| formula | symmetry | case | theory | remark | ⁹³Nb Fermi contact hyperfine coupling a$_{iso}$ [MHz] | axial part (A∥ − A$_{iso}$)/2 of the niobium-93 hyperfine tensor [MHz] |
|---|---|---|---|---|---|---|
| monoclinic ZrO2 | P21/c | Ga on Zr's site next to Nb on Zr's site, charge +1, spin 1/2, about C1 symmetry, nucleus: Nb with 7 O at 1.93 to 2.31 Å, part of the defect, 4.1 Å from the atom with the most spin | r2SCAN on HSE06 geometries | transition-metal guests' couplings missed their lab check; a lower, rearranged state exists; in a test radical the isotropic part was over 25% off the all-electron value | 0.64 | 0.34 |